{"compound": "ordered Ba₀.₂₅Sr₀.₅Ca₀.₂₅O", "space_group": "Cmmm, no. 65", "system": "-2.4% (001) biaxial strain, out-of-plane dimension fixed", "method": "B3LYP", "theoretical smallest direct gap [eV]": 4.653}
{"compound": "Be₂TeO", "space_group": "P4̄m2, no. 115", "method": "DFT-PBEsol", "volume [Å³ per atom]": 13.3}
{"compound": "ZrIr2Ni", "space_group": "P4/mmm", "method": "DFT-r2SCAN", "unit-cell parameter a [Å]": 3.931, "c-axis length [Å]": 3.807, "density [g cm⁻³]": 15.08, "mean nearest-neighbour (NN) spacing [Å]": 2.736}
{"compound": "Zn₇SeTe₆", "space_group": "R3m, no. 160", "method": "DFT-PBEsol", "me* [m_e]": 0.11}
{"compound": "Cs3K2AgSb2", "space_group": "R-3m", "method": "DFT-HSE06", "theoretical smallest direct gap [eV]": 1.943}
{"compound": "ordered Ga₀.₅Al₁.₅NP", "space_group": "P3m1, no. 156", "system": "+4.5% (0001) biaxial strain, out-of-plane dimension fixed", "method": "DFT-PBEsol", "softest optical mode frequency at q = 0 (negative if unstable) [1/cm]": 84.92}
{"compound": "orthorhombic Sb₂Se₃", "system": "uniaxial strain ∥ [001]: +2%", "method": "rVV10", "softest optical mode frequency at q = 0 (negative if unstable) [1/cm]": 13.69}
{"compound": "BiAlO₃", "space_group": "Cm, no. 8", "system": "at the lattice parameters of BiGaO₃", "method": "DFT-PBEsol", "theoretical smallest direct gap [eV]": 2.723}
{"compound": "B₄N₃P", "space_group": "Pm, no. 6", "method": "DFT-r2SCAN", "average B-site bond length (first coordination sphere) [Å]": 1.638}
{"compound": "PdNi", "space_group": "R3̄m, no. 166", "method": "MACE-MPA-0 (machine-learned potential)", "volume [Å³ per atom]": 13.4}
{"compound": "LaCu5F8", "space_group": "I-4m2", "method": "DFT-PBEsol", "me* [m_e]": 1.16}
{"compound": "Ti₄IrZn₃", "space_group": "P4/mmm, no. 123", "method": "DFT-HSE06", "theoretical VBM–CBM gap [eV]": 0.00}